Simulation summary

r²SCAN+rVV10 predicts that Ga0.75Sc0.25N (wurtzite), Al content 25% of cation sites (zero stress, one Ga24Sc12Al12N48 special quasirandom structure (SQS)) (remark: not checked against measurements) has a static dielectric constant perpendicular to c at fixed strain of 9.92 and an ε_zz (static, z ∥ c) at constant strain of 12.37. DFT-LDA gives polar Pca2₁ Hf0.75Zr0.25O2 containing La on 12.5% of cation sites together with compensating O-site vacancies on 3.12% of O sites (zero stress, single Hf21Zr7La4O62 SQS, single domain, axis 1 ∥ long axis, axis 3 ∥ P (fluorite reference)) (remark: not checked against measurements) an elastic constant C11 of 338 GPa, an elastic constant C22 of 359 GPa, an elastic constant C33 of 378 GPa, an elastic constant C23 of 139 GPa, an elastic constant C13 of 134 GPa and an elastic constant C12 of 140 GPa. r²SCAN+rVV10 gives [AlMe2Cl]2 adsorbed on bare Cu(111) (coverage 0.67 per nm², intact) (remark: at best metastable, as a reacted form is lower in r2SCAN+rVV10) a surface deformation energy of 0.01 eV, a molecular deformation energy on adsorption of 0.04 eV, an interaction energy (E_int) of the distorted fragments, adsorbate and surface of -0.76 eV and a ΔE_c,nl on adsorption (nonlocal dispersion term) of -0.55 eV. r²SCAN ΔSCF on HSE06 geometries predicts that a Si atom (bonded to 1 H at 1.49 Å and 3 Si at 2.34 to 2.37 Å; 0.7 Å into the Si from the interface) in a stack of nitrided SiO2 on Si(110) (remark: atoms' shifts narrowly missed their lab check; one small model of the interface; the frozen core made Si's shifts 12% too large in test molecules) has a Si 2p core-level shift with respect to the mean binding energy in the silicon interior of -0.03 eV. RPBE + harmonic transition-state theory on rescaled rev-vdW-DF2 geometries and vibrations predicts that out-diffusion of nitrogen at the (0001) face of ruthenium (adsorbed nitrogen at 5.2 atoms per nm² (3 per cell), only the most loosely bound atom below the surface, moving from its most favorable site between 2.15 and 4.3 Å deep to the most favorable one at most 2.15 Å deep) (remark: not checked against measurements) has a log10 k (k in s⁻¹) at 200 °C of -0.1, a log10 k (k in s⁻¹) at 300 °C of 2.1 and a log10 k (k in s⁻¹) at 400 °C of 3.7. HSE06+rVV10 on r²SCAN+rVV10 geometries gives single Pt atom on freestanding InSe monolayer with one Se vacancy in the top Se layer (remark: not checked against measurements) a permeation barrier across the sheet, referenced to the lowest-energy site of 3.31 eV. DD-RSH-CAM predicts that an Ag(Si) center in alpha-Si3N4 (Wyckoff position 6c, coordinated by 4 N at an average distance of 1.74 Å) has a most positive thermodynamically stable charge state of 1 e and a lowest stable charge state of -3 e. RPBE//rev-vdW-DF2 gives the step in which adsorbed CH3CH and adsorbed O react to give adsorbed CH2CH and adsorbed OH on Co(0001) (remark: not checked against measurements) a ΔE of reaction with adsorbates at infinite separation of 0.32 eV. DFT (r2SCAN) predicts that an O atom (bonded to 4 In; 2.46 Å from the defect) at an O vacancy holding two H (charge 0; as two H on metals; the missing O was bonded to 3 In; nearest metals In at 1.9 Å, In at 2.2 Å, In at 2.3 Å, Zn at 2.9 Å and Zn at 3.2 Å) in amorphous 4:2:3 indium-gallium-zinc oxide (remark: such values missed their lab check; a learned potential made the glass) has a ¹⁷O QCC (C_Q) of 3.25 MHz and a quadrupole asymmetry parameter η of 0.62. ωB97M-V without VV10//ωB97X-D3(BJ) gives gaseous AsFCl (name: chlorofluoroarsenic) a total dipole moment of 2.01 D. RPBE//rev-vdW-DF2 predicts that decomposition of adsorbed IrH(CO)3 to adsorbed IrH(CO)2 and adsorbed CO on the Ir(111) surface has an intrinsic activation energy of the surface step, from the adsorbed reactant of 0.00 eV. harmonic transition-state theory on optB88-vdW//rev-vdW-DF2 predicts that the loss of one Cl atom from adsorbed AlCl3 to the Al/Rh-terminated RhAl(110) surface, leaving AlCl2* and Cl* (remark: the same calculation in rev-vdW-DF2 missed its lab check on barriers; it probably has a faster way to split) has a decadic logarithm of the forward rate coefficient in s⁻¹ at 200 °C of 12.5, a decadic logarithm of the forward rate coefficient in s⁻¹ at 300 °C of 12.5, a decadic logarithm of the forward rate coefficient in s⁻¹ at 400 °C of 12.6, a common logarithm of the rate constant of the back reaction in s⁻¹ per site, at 300 °C and unit coverages of 11.1 and a base-10 logarithm of the reactive sticking coefficient at 300 °C of 0.0. ωB97X-D3(BJ) predicts that gaseous CuCl(PF3)⁻ (doublet, anion of: chloro(trifluorophosphine)copper) has a q_Hirshfeld(Cu) of 0.17 e, a q_Hirshfeld(Cl) of -0.53 e, a Hirshfeld charge on coordinated phosphorus trifluoride of -0.64 e, a Hirshfeld ρ_s(Cu) of 0.08, a Hirshfeld ρ_s(Cl) of 0.01 and a Hirshfeld spin population on the trifluorophosphine ligand of 0.91. rev-vdW-DF2 predicts that decomposition of adsorbed Al(CH3)3I to adsorbed Al(CH3)2I and adsorbed CH3 on the Mo(110) surface (remark: this method missed its lab check; an adsorbate has partly split; a pose with a barely broken bond is lower; a reactant or product has no intact minimum; further bonds break past the saddle) has an intrinsic activation energy of the surface step, from the adsorbed reactant of 0.36 eV. CCSD(T)//ωB97X-D3(BJ) predicts that the reaction ZrOF(g) + e⁻ → ZrF⁺(g) + O⁻(g) + e⁻ (remark: not checked against measurements) has a thermodynamic energy threshold E_thr at 0 K of 13.16 eV. harmonic transition-state theory on RPBE//rev-vdW-DF2 predicts that the reaction Mo(N(CH3)2)2* → Mo(N(CH3)2)* + N(CH3)2* on Si-terminated Mo3Si(110) has a decadic logarithm of the forward rate coefficient in s⁻¹ at 200 °C of 10.1, a decadic logarithm of the forward rate coefficient in s⁻¹ at 300 °C of 10.7, a decadic logarithm of the forward rate coefficient in s⁻¹ at 400 °C of 11.2 and a common logarithm of the rate constant of the back reaction in s⁻¹ per site, at 300 °C and unit coverages of 13.1. RPBE on rescaled r²SCAN geometries gives N bound to the Al vacancy in OsAl [Pm-3m] (N with 2 Al and 3 Os neighbors, one Os leaving its site to form the antisite Os_Al, incl. vacancy formation, μ_N from N2(g), μ_Al from pure Al) (remark: not checked against measurements) a solution energy E_sol excluding zero-point energy of 3.61 eV and an E_sol incl. r2SCAN ZPE of 3.65 eV. DD-RSH-CAM gives a Re(Ga) center in cubic GaAs a most positive thermodynamically stable charge state of 1 e. DFT (r2SCAN) predicts that an O atom (bonded to 1 In, 1 Ga and 2 Zn; to 1 In, 1 Ga and 1 Zn without the defect; 2.96 Å from the defect) at interstitial H (charge -1; as H on metal; nearest metals Zn at 1.5 Å, Zn at 1.9 Å, Zn at 2.3 Å, In at 2.7 Å and Zn at 3.3 Å) in amorphous 2:1:2 indium-gallium-zinc oxide (remark: such values missed their lab check; a learned potential made the glass; usually not the lowest form at this charge; includes a lasting rearrangement of the glass) has a ¹⁷O QCC (C_Q) of 2.68 MHz and a quadrupole asymmetry parameter η of 0.71. hybrid DFT (HSE06) gives the Al(Si)-Au(Si) associate in diamond cubic Si [Fd-3m] (charge -1, spin 1/2, about Cs symmetry, nucleus: Si with 3 Si at 2.34 to 2.37 Å and 1 Al at 2.43 Å, 4.49 Å from the atom with the most spin, mean of 2 alike) (remark: the isotropic part lacks core polarization) a ²⁹Si principal hyperfine coupling constant (smallest in magnitude) of -12.4 MHz, a ²⁹Si hyperfine parameter A_2 (principal values ordered by magnitude) of -12.5 MHz and a ²⁹Si principal hyperfine coupling constant of largest magnitude of -22.9 MHz. r²SCAN-D4//ωB97X-D3(BJ) gives electron-attachment-induced SiH3 loss from gas-phase V(SiH3)3 giving V(SiH3)2⁻ (remark: not checked against measurements) a thermodynamic energy threshold E_thr at 0 K of -0.24 eV. ωB97M-V/C-PCM//B3LYP-D4 gives the aqueous oxidation of the Si-Si bond of SiF-Si under the dimer of a nine-atom cage cut from Si(100) and capped with H (a cluster model of silicon) by H2O2 (reactants plus 3 explicit H2O, etchant conc. 1 M, multistep oxidative route) (remark: this method missed its lab check; the change with temperature is unreliable) a per-bond log10 TST rate (rate in s⁻¹) for 1 M etchant at T = 80 °C of -3.2. hybrid DFT (HSE06) predicts that a Be(Si) center in 4H-SiC (lowest-energy structure taken separately for each charge) (remark: the spin is unsure; not checked against measurements) has a (0/-1) charge transition level above the VBM at -1.5% hydrostatic volume change of 0.437 eV, a (0/-1) charge transition level above the VBM at +1.5% hydrostatic volume change of 0.421 eV, a defect level E(0/-1) − E_v, (001) biaxial strain of -2% of 0.473 eV, a defect level E(0/-1) − E_v, (001) biaxial strain of +2% of 0.299 eV, a Fermi level above E_V at which the stable charge state changes between 0 and -1, for the lowest-energy defect orientation at -1% strain under uniaxial stress along [100] of 0.381 eV and a Fermi level above E_V at which the stable charge state changes between 0 and -1, for the lowest-energy defect orientation at +1% strain under uniaxial stress along [100] of 0.376 eV. rev-vdW-DF2 gives SiF3I adsorbate on Ru/Si-terminated RuSi(110) in the CsCl structure a nearest-neighbour I_ads–Ru_surf distance of 2.82 Å, a F-Si bond length of the adsorbed species of 1.58 Å and a Si-I bond length of the adsorbed species of 2.46 Å. harmonic transition-state theory on rev-vdW-DF2 gives the reaction AlH(Me-amd)* → Al(Me-amd)* + H* on Al/Ni-terminated NiAl(110) (Me-amd: N,N'-dimethylacetamidinate) (remark: this method missed its lab check on barriers) a decadic logarithm of the forward rate coefficient in s⁻¹ at 200 °C of 12.1, a decadic logarithm of the forward rate coefficient in s⁻¹ at 300 °C of 12.3, a decadic logarithm of the forward rate coefficient in s⁻¹ at 400 °C of 12.5 and a common logarithm of the rate constant of the back reaction in s⁻¹ per site, at 300 °C and unit coverages of 11.4. DFT (r2SCAN) predicts that an O atom (bonded to 3 In; 3.79 Å from the defect) at an O vacancy (charge 0; the missing O was bonded to 1 In and 2 Zn; nearest metals In at 1.7 Å, Zn at 1.7 Å, Zn at 2.9 Å, Ga at 3.1 Å and Ga at 3.3 Å) in reduced-density amorphous InGaZnO4 (ρ = 5.24 g cm⁻³) (remark: not checked against measurements; a learned potential made the glass; with the core hole its sign may differ) has an initial-state ΔBE(O 1s) vs. the O mean in the defect-free film of -0.47 eV and an initial-state O 1s core-level binding energy shift relative to the same atom in the defect-free structure of 0.03 eV. PW6B95-D3(BJ)//ωB97X-D3(BJ) predicts that the gas-phase silylation Rh(C2H4)2(acac) + SiH4 → Rh(C2H4)2(SiH3) + Hacac (Hacac: acetylacetone (enol), acac: acetylacetonate) (remark: not checked against measurements) has a relative enthalpy ΔH of the singlet TS in step 2 of 2 at 298 K (separated reactants as zero) of 102.7 kJ mol⁻¹. r²SCAN+rVV10 gives Eu-substituted m-phase HfO2 (P21/c) with a Eu cation fraction of 12.5% and a compensating O-vacancy fraction of 3.12% (zero stress, one Hf28Eu4O62 special quasirandom structure (SQS)) an ECN of Eu of 6.6, a mean bond length at Eu sites of 2.318 Å, an ECN of Hf of 6.5, a mean bond length at Hf sites of 2.121 Å, an ECN of O of 3.3 and a mean bond length at O sites of 2.135 Å. a collision-limit estimate on PBE0-D3(BJ) predicts that the gas-phase reaction SeMe(NHtBu) → SeMe + NHtBu (remark: not checked against measurements) has a log₁₀ of the upper-bound high-pressure-limit rate coefficient in s⁻¹ at 200 °C of -5.2, a log₁₀ of the upper-bound high-pressure-limit rate coefficient in s⁻¹ at 300 °C of -1.0 and a log₁₀ of the upper-bound high-pressure-limit rate coefficient in s⁻¹ at 400 °C of 2.0. r²SCAN ΔSCF on HSE06 geometries predicts that an In atom (bonded to 6 O at 2.06 to 2.37 Å; 7.0 Å into the amorphous In2O3 from the interface) in a stack of a-HfO2 on a-In2O3 (remark: atoms' shifts narrowly missed their lab check; one small model of the interface) has an E_B − ⟨E_B⟩ for In 3d (average taken inside the amorphous In2O3) of 0.04 eV. r²SCAN+rVV10 gives the reaction [C4H4N]* + HfCp(NMe2)3 → NMe2* + [C4H4N]Hf(C5H5)(NMe2)2 (HfCp(NMe2)3 = (cyclopentadienyl)tris(dimethylamido)hafnium) at a full inhibitor layer of pyrrole (bound by pyrrole + OH* → C4H4N* + H2O; 3.3 per nm²), less one molecule per cell, on a-HfO2 with an OH site density of 6.7 sites/nm² (1.19 nm² surface unit cell) (remark: not checked against measurements; from a constrained structure, not a true saddle; one patch of a glass that a learned potential made) a TS energy relative to separated reactants of -0.14 eV and an activation barrier from the adsorbed state of 1.24 eV. r²SCAN+rVV10 gives an O vacancy with added 2 F near the interface of amorphous HfO2 on monolayer WSe2 (in the amorphous HfO2, 2.0 Å away from interface 1) (remark: one site in one model; shallow levels aren't counted) a charge state stable throughout the bandgap of single-layer WSe2 of 0.00 e.